Simulation summary

Crystal  Case  Method  Remark  ΔE_B(O 1s, initial state) with respect to the pristine-film O average [eV]  Change in the atom's initial-state O 1s binding energy on introducing the defect [eV]
non-crystalline InGaZnO4 formed by cooling at 270 kelvin per picosecond  O atom (bonded to 1 Ga and 2 Zn; 2.51 Å from the defect) at an O vacancy (charge +2; the missing O was bonded to 1 In, 1 Ga and 1 Zn; nearest metals In at 1.9 Å, Zn at 2.0 Å, Ga at 2.5 Å, Ga at 3.1 Å and Ga at 3.3 Å)  DFT-r2SCAN  not checked against measurements; a learned potential made the glass; without the cell's charged background, about 0.2 eV higher per unit of positive charge; with the core hole its sign may differ  0.01  0.42
In-Ga-Zn oxide (amorphous, 4:2:3 metal atomic ratio)  O atom (bonded to 2 In and 1 Zn; to 2 In, 1 Ga and 1 Zn without the defect; 2.40 Å from the defect) at an O vacancy holding two H (charge 0; as two H on metals; the missing O was bonded to 2 In and 2 Ga; nearest metals Ga at 1.7 Å, Ga at 2.2 Å, In at 2.4 Å, In at 2.4 Å and Zn at 3.6 Å)  DFT-r2SCAN  not checked against measurements; a learned potential made the glass; with the core hole its sign may differ  -0.08  -0.21
amorphous In-Ga-Zn oxide (In:Ga:Zn = 2:1:1)  O atom (bonded to 3 In and 1 Ga; 2.62 Å from the defect) at interstitial H (charge +1; as a hydroxyl; nearest metals Zn at 2.2 Å, Ga at 2.4 Å, Zn at 2.4 Å, In at 2.6 Å and In at 2.8 Å)  DFT-r2SCAN  not checked against measurements; a learned potential made the glass; without the cell's charged background, about 0.2 eV higher per unit of positive charge; with the core hole its sign may differ  -0.16  0.15